First-principles data

cubic PdCu4Bi (F-43m, cubic), on the lattice of PdCu4Sb
functional: PET-OMAD-S (machine-learned potential)
minimum optical phonon frequency ω_min at the Γ point (imaginary modes negative): 61.13 1/cm

orthorhombic ordered Al1.5Ga0.5CO (Fmm2, orthorhombic), +0.8% uniaxial strain along [010]
functional: DFT-PBEsol
minimum optical phonon frequency ω_min at the Γ point (imaginary modes negative): 166.0 1/cm

Al2S2ClBr (Cm), +2.4% biaxial strain in the (010) plane, other dimensions held
functional: rVV10
minimum optical phonon frequency ω_min at the Γ point (imaginary modes negative): 49.41 1/cm

cubic La2ZnGe (Fm-3m, cubic)
functional: DFT-PBEsol
minimum optical phonon frequency ω_min at the Γ point (imaginary modes negative): 112.7 1/cm
λ_e-ph: 0.551
average distance an electron travels between collisions at 300 K: 5.103 nm